First-principles data

## KIrSe2 (R-3m)
PET-OMAD-S (machine-learned potential) results
ΔHf: -0.65 eV per atom

## Mg5Se2S2Te (Cm)
PET-OMAD-S (machine-learned potential) results
ΔHf: -1.23 eV per atom

## Mn2GeBr6 (C2/m), sheet, 1 layer
r2SCAN+rVV10 results
ΔHf: -1.16 eV per atom

## MgNa4Si2Se6 (C2)
SevenNet-l3i5 (machine-learned potential) results
ΔHf: -0.96 eV per atom

## Rh2CoGaV12 (Fm-3)
r²SCAN results
ΔHf: -0.27 eV per atom

## AlPd2S3 (Cm)
GGA-PBEsol results
ΔHf: -0.60 eV per atom

## Zr6TeSe5 (P-62m)
PET-OMat-S (machine-learned potential) results
ΔHf: -1.20 eV per atom

## GaAl2Ru12 (I4/m)
HSE results
remark: doubtful: it includes the strain energy of another functional's geometry
ΔHf: -0.07 eV per atom

## BaBi3 (C2/m)
GAM results
remark: doubtful: it includes the strain energy of another functional's geometry
ΔHf: -0.27 eV per atom

## In4Rh2Ir (R-3m)
optB88-vdW results
remark: doubtful: it includes the strain energy of another functional's geometry
ΔHf: -0.18 eV per atom

## NaB6C (Amm2)
WC results
remark: doubtful: it includes the strain energy of another functional's geometry
ΔHf: -0.07 eV per atom

## HfAu5 (Cmmm)
PET-OMat-S (machine-learned potential) results
ΔHf: -0.29 eV per atom